Computed values

We ran PBEsol on LiScC (F-43m) and found that its bulk modulus K is 112 GPa.
We ran HSE06 on BiNaF₄ (I4₁/amd, no. 141) and found that its bulk modulus K is 63 GPa.
We ran PET-MAD-S 1.6 (machine-learned potential) on InAuPd₄ (C2/m, no. 12) and found that its bulk modulus K is 143 GPa.
When VNb₄ZrN₆ (R3, no. 146) is calculated with PET-OMat-S (machine-learned potential), the bulk modulus K is 297 GPa.
When PbMn₃ (P4mm, no. 99) is calculated with r2SCAN, the bulk modulus K is 58 GPa.
We ran PET-OMat-S (machine-learned potential) on AgMgInSe3 (Cm) and found that its bulk modulus K is 43 GPa.
We ran PET-MAD-S 1.6 (machine-learned potential) on AlInCu₂S₃Se (P1, no. 1) and found that its bulk modulus K is 71 GPa.
We ran HSE06 on Pt3Cd (P4/mmm) and found that its bulk modulus K is 209 GPa.
We ran SevenNet-l3i5 (machine-learned potential) on Nb₂WV₂ (R3̄m, no. 166) and found that its bulk modulus K is 204 GPa.
We ran PBEsol on FeB-type HfB (Pnma, no. 62) and found that its bulk modulus K is 208 GPa.
We ran PBEsol on Ga₈PAs₆Sb (R3m, no. 160) and found that its bulk modulus K is 67 GPa.
When NbB4 (P63/mmc) is calculated with PBEsol, the bulk modulus K is 258 GPa.
When RhWTa₂ (Fm3̄m, no. 225) is calculated with HSE06, the bulk modulus K is 261 GPa.
We ran PBEsol on YSi₂TaO₈ (I4̄, no. 82) and found that its bulk modulus K is 232 GPa.
When Ca₂RbCsP₂ (P4mm, no. 99) is calculated with PBEsol, the bulk modulus K is 25 GPa.
We ran GFN1-xTB (tight binding) on GaIn₄P₄As (Imm2, no. 44) and found that its bulk modulus K is 67 GPa.
When AuPd₄La (Cmmm, no. 65) is calculated with PET-OMat-S (machine-learned potential), the bulk modulus K is 119 GPa.
We ran PET-OMAD-S (machine-learned potential) on ZnMg₃Se₄ (R3̄m, no. 166) and found that its bulk modulus K is 66 GPa.
We ran MACE-MPA-0 (machine-learned potential) on CdSrO₂ (P3₁21, no. 152) and found that its bulk modulus K is 74 GPa.
When NiFe₃Hf₈ (P422, no. 89) is calculated with r2SCAN, the bulk modulus K is 141 GPa.
We ran PBEsol on ScHfZn4 (P4/mmm) and found that its bulk modulus K is 97 GPa.
When Na₄OBrI (I4mm, no. 107) is calculated with PBEsol, the bulk modulus K is 24 GPa.
When V2Ru3Cu (P4/mmm) is calculated with HSE06, the bulk modulus K is 259 GPa.
When TiSnSi₂O₇ (C2, no. 5) is calculated with SevenNet-0 (machine-learned potential), the bulk modulus K is 128 GPa.
We ran PBEsol on InAgAuPd (I4̄m2, no. 119) and found that its bulk modulus K is 142 GPa.
We ran PBEsol on ZnCdBeS₃ (Cm, no. 8) and found that its bulk modulus K is 77 GPa.
When KIn2TaSe4 (I-42m) is calculated with N12, the bulk modulus K is 18 GPa.
When Ca2IrGaN (P4/mmm) is calculated with HSE06, the bulk modulus K is 86 GPa.
When Ni2Si3 (P63/mmc) is calculated with r2SCAN, the bulk modulus K is 173 GPa.
When Cu₃Ru₂Mo₃ (P4̄m2, no. 115) is calculated with PBEsol, the bulk modulus K is 250 GPa.
We ran MACE-MPA-0 (machine-learned potential) on ZnPdPtSr (R3m, no. 160) and found that its bulk modulus K is 58 GPa.
We ran PBEsol on tetragonal GeP and found that its bulk modulus K is 89 GPa.